{"formula": "Zr4ZnC2Bi", "sg": "P-6m2", "case": "neutral Vac_C defect, cell size N_atoms = 32", "xc": "HSEsol", "DOS near EF (about ±0.4 eV) [states/eV per atom]": 0.439}
{"formula": "BSi2P", "sg": "I-42d", "case": "As substituting for P, 1 in 16", "xc": "vdW-DF-cx", "remark": "doubtful: it includes the strain energy of another functional's geometry", "substitutional energy [eV]": 0.58}
{"formula": "magnesium thallium zinc fluoride MgTl2ZnF6", "sg": "P4/mmm", "case": "In_Tl defect, doped with 25% indium", "xc": "hybrid DFT (HSE06)", "lattice parameter a [Å]": 5.846, "unit-cell parameter c [Å]": 4.132, "average of the 12 shortest interatomic distances from the doping site [Å]": 2.919, "atomic volume change ΔΩ/Ω0 [%]": -0.144}
{"formula": "BaAsF", "sg": "C2/m", "xc": "DFT-PBEsol", "formation energy [eV per atom]": -2.29}
{"formula": "scandium indium gallium nitride Sc2In2GaN5", "sg": "R3m", "xc": "DFT-PBEsol", "lattice parameter a [Å]": 3.202, "unit-cell parameter c [Å]": 38.50}
{"formula": "Nb-Ni-Zn compound NbNi2Zn3", "sg": "P4/mmm", "xc": "r2SCAN-L", "DOS near EF (about ±0.2 eV) [states/eV per atom]": 0.511}
{"formula": "ScTi2Sb", "sg": "Cmcm", "case": "(001) surface, 8.0 Å film", "xc": "PET-MAD-S 1.6 (machine-learned potential)", "surface energy per unit area [J/m²]": 1.70}
{"formula": "Ti3Ru", "sg": "Immm", "case": "(010) surface, 6.7 Å film", "xc": "hybrid DFT (HSE06)", "remark": "doubtful: it includes the strain energy of another functional's geometry", "surface energy per unit area [J/m²]": 2.36}
{"formula": "Au-Cu-Sn compound AuCuSn3", "sg": "P-1", "case": "(110) face, t_film = 7.6 Å", "xc": "DFT-PBEsol", "average nearest-neighbor distance [Å]": 2.629, "slab thickness between the outermost nuclei [Å]": 6.785, "shortest nearest-neighbor distance [Å]": 2.505}
{"formula": "Ni2NbTe2Se", "sg": "P2_1/m", "case": "atomically thin sheet, 1L", "xc": "DFT-PBEsol", "remark": "doubtful: it includes the strain energy of another functional's geometry", "formation energy [eV per atom]": -0.32}
{"formula": "AgSeO3", "sg": "P21/m", "xc": "r2SCAN+rVV10", "cell volume per atom [Å³/atom]": 13.8}
{"formula": "Au-Cu-Sn compound Au2CuSn3", "sg": "P6_322", "case": "(11-20) face, t_film = 7.4 Å", "xc": "r2SCAN+D3(BJ)", "remark": "doubtful", "DOS near EF (about ±0.2 eV) [states/eV per atom]": 0.568}
{"formula": "Sr-La compound SrLa2", "sg": "P-3m1", "case": "(10-11) face, t_film = 18.6 Å", "xc": "vdW-DF-C09", "workfunction [eV]": 1.66}
{"formula": "Ta-W-Mo compound TaW3Mo4", "sg": "Pmmm", "case": "Re_W defect (site 2 of 2), site fraction 1/12", "xc": "hybrid DFT (HSE06)", "DOS near EF (about ±0.4 eV) [states/eV per atom]": 0.362}
{"formula": "sodium lithium oxide NaLiO2", "sg": "P6_3/mmc", "case": "(11-20) face, t_film = 6.6 Å", "xc": "WC", "electron affinity (EA) [eV]": 1.53}
{"formula": "Gd-Cu-In compound GdCu4In", "sg": "F-43m", "case": "neutral Vac_In defect, cell size N_atoms = 24", "xc": "hybrid DFT (HSE06)", "theoretical ε(lowest unoccupied) − ε(highest occupied) [eV]": 0.000}
{"formula": "Mg-Ag-Pd-Zn compound MgAgPdZn", "sg": "Pmmm", "xc": "HSEsol+SOC", "remark": "doubtful: it relaxed to a cell whose proportions differ from the given one's by over 8%", "theoretical bandgap energy [eV]": 0.00}
{"formula": "La4Zn4SiGe3", "sg": "Imm2", "xc": "DFT (r2SCAN)", "theoretical bandgap energy [eV]": 0.00}
{"formula": "wurtzite-derived Mg2PN3", "case": "Pd_Mg defect, site fraction 1/12", "xc": "DFT (r2SCAN)", "substitutional energy [eV]": 4.46}
{"formula": "Au-Cu compound Au8Cu", "sg": "I4/mmm", "xc": "EAM (force field)", "lowest zone-centre optic mode frequency (negative when imaginary) [cm-1]": 47.48}
{"formula": "Pt5Au", "sg": "P4/mmm", "case": "(110) surface, 7.9 Å film", "xc": "DFT (r2SCAN)", "workfunction [eV]": 5.64}
{"formula": "titanium vanadium carbide Ti2V3C4", "sg": "C2/m", "xc": "hybrid DFT (HSE06)", "theoretical bandgap energy [eV]": 0.00}
{"formula": "Rh7Al", "sg": "Fm-3m", "case": "Pd substituting for Rh (next to 2 Al and 10 Rh), 1 in 28", "xc": "r2SCAN+SOC", "substitutional energy [eV]": 0.18}
{"formula": "Nb-Ir-Rh compound Nb5Ir4Rh", "sg": "P4/mmm", "case": "Pt_Rh defect, site fraction 1/4", "xc": "DFT (r2SCAN)", "DOS near EF (about ±0.4 eV) [states/eV per atom]": 0.770}